When Cs4NaPbNS3 in P-1, No. 2 is calculated with r²SCAN, the E_f is -1.0 eV atom⁻¹.
We ran r²SCAN on Ti2NbAl2 in C2/m, No. 12 and found that its E_f is -0.4 eV atom⁻¹.
We ran r²SCAN+U on LaMnF6 in P2_1/c, No. 14 and found that its E_f is -3.6 eV atom⁻¹.
When CuNiFeKrS4 in P-3, No. 147 is calculated with r²SCAN+rVV10, the E_f is -0.4 eV atom⁻¹.
When Ti2SnO6 in P-31m, No. 162 is calculated with r²SCAN+rVV10, the E_f is -2.9 eV atom⁻¹.
When La3O4 in R-3m, No. 166 is calculated with r²SCAN, the E_f is -3.5 eV atom⁻¹.
We ran r²SCAN+U+rVV10 on Ni3SnO5 in Pc, No. 7 and found that its E_f is -1.4 eV atom⁻¹.
We ran r²SCAN+rVV10 on FeGeTe3 in Pmn2_1, No. 31 and found that its E_f is 0.0 eV atom⁻¹.
We ran r²SCAN on HfZrO2 in P-6 and found that its E_f is -2.8 eV atom⁻¹.
We ran r²SCAN+rVV10 on BiRuF7 in Pnnm, No. 58 (non-spin-polarized) and found that its E_f is -2.1 eV atom⁻¹.
When Au4ZrO4 in P21 is calculated with r²SCAN, the E_f is -1.2 eV atom⁻¹.
We ran r²SCAN+rVV10 on Ag2Bi2O3 in P1, No. 1 and found that its E_f is -0.9 eV atom⁻¹.
When TiCo2Be in Fm-3m, No. 225 is calculated with GGA-PBEsol, the E_f is -0.5 eV atom⁻¹.
When Ba2CuO2(BO3) in C2/m, No. 12 is calculated with r²SCAN, the E_f is -2.4 eV atom⁻¹.
We ran r²SCAN+rVV10 on ScIr2O7 in P2_1/c, No. 14 (non-spin-polarized) and found that its E_f is -1.5 eV atom⁻¹.
We ran r²SCAN on Ti2FeB6 in P6/mmm, No. 191 and found that its E_f is -0.7 eV atom⁻¹.